Calculated properties

At the HSE06 on r²SCAN+rVV10 geometries level, Ga-doped layered hexagonal Al$_{0.75}$Sc$_{0.25}$N (16.7% of cation sites, layers held flat) (wz (0001) in-plane lattice, ε$_∥$ = -1%, 1 SQS, Al$_{28}$Sc$_{12}$Ga$_8$N$_{48}$) (remark: not checked against measurements) shows an energy relative to the wurtzite film of 403.3 meV per formula unit.

According to r²SCAN on HSE06 geometries, a copper dopant on a zirconium site (CuZr) in monoclinic ZrO$_2$ (P2$_1$/c) (charge +1, spin 1, about C1 symmetry, nucleus: Zr with 7 O at 2.07 to 2.19 Å, 4.46 Å from the atom with the most spin) (remark: not checked against measurements; a lower, rearranged state exists) has a C$_Q$(⁹¹Zr) of -43.2 MHz.